Computed values

Ta5VAu2 in P-4m2; rMS-RPBEl; calculated VBM–CBM gap: 0.00 eV
TaTi in P4/nmm, superlattice with 4/4 periodicity; PBEsol; average DOS within approximately ±0.4 eV of the Fermi level: 1.759 states/eV per atom
Zr3Ta3Ir2 in R32; vdW-DF-cx; average DOS within approximately ±0.4 eV of the Fermi level: 0.824 states/eV per atom
Mo2RhCo in P4/mmm; RPA@r2SCAN; ΔH_f: -0.02 eV/atom